Simulation summary

1. PbCl2 (lead dichloride), two-dimensional crystal, same cell size and shape as PbBr2: HSE06@PBE ionization potential (IP) 8.03 eV
2. GeSb2Se2Te2, sheet, +2.25% uniaxial strain along a shortest lattice vector: HSE (remark: doubtful: the step to a band edge, which was taken from another method's bands, may not hold here) ionization potential (IP) 5.95 eV
3. ZnO (zinc(II) oxide), two-dimensional crystal: DFT-LDA ionization potential (IP) 4.30 eV
4. GeBi2Te4, two-dimensional crystal, uniaxial strain εxx = +1%, x ∥ shortest lattice vector: GGA-PBEsol (remark: doubtful: the k-points may have missed a band edge, or a crossing of bands) ionization potential (IP) 5.18 eV
5. ZnGe2O3, sheet: DFT-LDA ionization potential (IP) 4.85 eV
6. ZrSSe, two-dimensional crystal: vdW-DF-C09 (remark: doubtful) ionization potential (IP) 5.73 eV
7. WSSe, two-dimensional crystal: r²SCAN (remark: doubtful) ionization potential (IP) 5.41 eV
8. Bi2Te2Se, sheet: GGA-PBEsol ionization potential (IP) 5.39 eV
9. WMoS4, two-dimensional crystal, under an in-plane biaxial strain of +1%: HSE06@PBE ionization potential (IP) 5.98 eV
10. TlGaSSe, two-dimensional crystal: HSE06@PBE (remark: doubtful) ionization potential (IP) 5.46 eV
11. CdCl2 (cadmium(II) chloride), two-dimensional crystal, under an in-plane biaxial strain of -0.8%: GGA-PBE ionization potential (IP) 8.12 eV
12. WMoSe4, two-dimensional crystal, under an in-plane biaxial strain of -2%: PW91 ionization potential (IP) 5.17 eV
13. InSe (indium(II) selenide), two-dimensional crystal, uniaxially strained in-plane by -0.8%, normal to a shortest lattice vector: r²SCAN ionization potential (IP) 6.24 eV
14. Zr2SSe2Te, two-dimensional crystal, under an in-plane biaxial strain of +2%: r²SCAN ionization potential (IP) 5.30 eV
15. SnSSe, two-dimensional crystal: WC (remark: doubtful) ionization potential (IP) 5.63 eV
16. GaTe (gallium(II) telluride), two-dimensional crystal, under an in-plane biaxial strain of -0.75%: r²SCAN ionization potential (IP) 5.53 eV
17. MoSe2 (molybdenum(IV) selenide), two-dimensional crystal, under an in-plane biaxial strain of +0.5%: GGA-PBEsol ionization potential (IP) 5.39 eV
18. Ga2SeS, two-dimensional crystal: r²SCAN (remark: doubtful) ionization potential (IP) 6.35 eV
19. GaS (gallium monosulfide), two-dimensional crystal, uniaxially strained in-plane by -0.75%, normal to a shortest lattice vector: HSE06@PBE ionization potential (IP) 6.82 eV
20. PbSnBr4, two-dimensional crystal: SCAN ionization potential (IP) 6.85 eV
21. GeYSbSe4, two-dimensional crystal, same cell size and shape as GeBiSbSe4: rev-vdW-DF2 ionization potential (IP) 6.14 eV
22. MoTe2 (molybdenum(IV) telluride), two-dimensional crystal: HSE ionization potential (IP) 5.20 eV
23. Ge2PBr, sheet, -1% biaxial strain in its plane: r²SCAN ionization potential (IP) 5.42 eV
24. InGaSe2, two-dimensional crystal: HSE03 (remark: doubtful) ionization potential (IP) 6.25 eV
25. GeBiSbTe4, two-dimensional crystal, under an in-plane biaxial strain of +1%: revPBE (remark: doubtful) ionization potential (IP) 5.23 eV
26. Sn2SSe, sheet, on the lattice of Pb2SSe: GGA-PBEsol (remark: doubtful: the k-points may have missed a band edge, or a crossing of bands) ionization potential (IP) 4.57 eV
27. In6TeSSe4, two-dimensional crystal, εyy = +3.2%, other strain components zero, y in-plane and ⊥ shortest lattice vector: GGA-PBEsol (remark: doubtful) ionization potential (IP) 5.57 eV
28. As2S3, sheet: GGA-PBE ionization potential (IP) 5.58 eV
29. CdBr2, sheet: TPSS ionization potential (IP) 7.36 eV
30. Si3H, two-dimensional crystal, under an in-plane biaxial strain of -2%: BLYP ionization potential (IP) 4.40 eV
31. W2SSe3, two-dimensional crystal, uniaxially strained in-plane by +3%, normal to a shortest lattice vector: GGA-PBEsol (remark: doubtful) ionization potential (IP) 5.13 eV
32. SnZnTe2, two-dimensional crystal: r²SCAN (remark: doubtful) ionization potential (IP) 5.93 eV